The (010) surface of AgGaSTe (Cc) (4.2 Å film) was studied in HISS, where its theoretical VBM–CBM gap equals 3.31 eV. A (1 0 0) slab of WSi<sub>2</sub>C<sub>3</sub> (#44) (film 4.6 angstroms in thickness) was studied in HSE, where its mean density of states in a window of roughly ±0.2 eV centred on E<sub>F</sub> equals 0.142 states/eV per atom. Within HSE, the v<sub>S</sub><sup>×</sup> defect (next to 1 Be, 2 Hg and 1 Zn) in ordered BeHg<sub>0.5</sub>Zn<sub>0.5</sub>S<sub>2</sub> (#8) (supercell of 32 atoms) is found to have a theoretical largest gap near E<sub>F</sub> of 3.097 eV and a theoretical E<sub>LUMO</sub> − E<sub>HOMO</sub> of 3.097 eV. Within HSE, a (1 1 0) slab of Cs<sub>2</sub>KNiF<sub>6</sub> (#225) (film 12.5 angstroms in thickness) (remark: doubtful) is found to have a theoretical VBM–CBM gap of 0.89 eV.